## the reaction (MeCp)* + O* → cyclo[C(CH2)CHCHCHCH]* + OH* on Ir(100)
rev-vdW-DF2 results
remark: the barrier may be too low, as DFT didn't follow the whole path
d(C–H) at the transition state for the bond being cleaved: 1.35 Å
H-O separation at the saddle point for the nascent bond: 1.20 Å
TS imaginary mode frequency with a frozen slab (absolute value): 1002 1/cm
transition-state net Bader charge of the adsorbate: -0.71 e
ZPE correction to E_a,fwd: -0.12 eV

## reaction Rh(EtCp)(cod)* → Rh(cyclo[CH2CH2CHCHCH2CHCHCH])(EtCp)* + H* on Rh(211) precovered with 1.1 (EtCp) per nm², 1.78 nm² cell, cod: 1,5-cyclooctadiene
rev-vdW-DF2 results
d(C–H) at the transition state for the bond being cleaved: 1.52 Å
TS imaginary mode frequency with a frozen slab (absolute value): 924 1/cm
transition-state net Bader charge of the adsorbate: -0.38 e
ZPE correction to E_a,fwd: -0.22 eV